Within HSE, Sc2Zr3Co2 (space group C2/m) is found to have a density of states N(E) averaged over approximately EF ± 0.2 eV of 0.837 states/eV per atom.

Within HSEsol, Nb3Ni2 (space group P63/mmc) is found to have a density of states N(E) averaged over approximately EF ± 0.2 eV of 0.816 states/eV per atom.

Ir4Co5Ni (space group P-6m2) was studied in DFT-LDA, where its density of states N(E) averaged over approximately EF ± 0.2 eV equals 1.091 states/eV per atom, its degree of spin polarisation around EF equals -22.33 % and its maximum local spin moment equals 1.732 Bohr magnetons.

Within r²SCAN, Pd4Cu3Sn (space group I4/mmm) is found to have a density of states N(E) averaged over approximately EF ± 0.2 eV of 0.291 states/eV per atom.

CrRh4NiAl2 (space group P4/mmm) was studied in DFT-LDA, where its density of states N(E) averaged over approximately EF ± 0.2 eV equals 1.286 states/eV per atom, its degree of spin polarisation around EF equals -2.87 % and its maximum local spin moment equals 2.156 Bohr magnetons.

LaIrPdSb2 (space group P4/nmm) (keeping the LaCoPdSb2 lattice) was studied in GGA-PBEsol, where its density of states N(E) averaged over approximately EF ± 0.2 eV equals 0.380 states/eV per atom.

Sc4IrCoPt2 (space group R-3m) was studied in GGA-PBEsol, where its density of states N(E) averaged over approximately EF ± 0.2 eV equals 0.604 states/eV per atom, its degree of spin polarisation around EF equals -9.13 % and its maximum local spin moment equals 0.796 Bohr magnetons.

Within GGA-PBEsol, KRhBr6 (space group R-3) (remark: doubtful: a missing or small moment may come from starting with too little spin, or none) is found to have a density of states N(E) averaged over approximately EF ± 0.2 eV of 0.970 states/eV per atom.

Within r²SCAN, CuSi2 (space group Fm-3m) is found to have a density of states N(E) averaged over approximately EF ± 0.2 eV of 0.335 states/eV per atom and an average band velocity magnitude at EF of 11.35 10⁵ m/s.

Within r²SCAN, Cu2CdSnSe4 (space group Pmm2) is found to have a density of states N(E) averaged over approximately EF ± 0.2 eV of 0.066 states/eV per atom.

Within v2-sregTM, CoPd4Zn (space group P4/mmm) (under 12 GPa pressure) is found to have a density of states N(E) averaged over approximately EF ± 0.2 eV of 0.644 states/eV per atom, a degree of spin polarisation around EF of -46.50 % and a maximum local spin moment of 2.030 Bohr magnetons.

Within PBEsol+SOC, EuCo4Sb3 (space group P4/mmm) is found to have a density of states N(E) averaged over approximately EF ± 0.2 eV of 1.097 states/eV per atom, a maximum local spin moment of 6.489 Bohr magnetons and a max. abs. orbital moment on a single atom of 0.317 Bohr magnetons.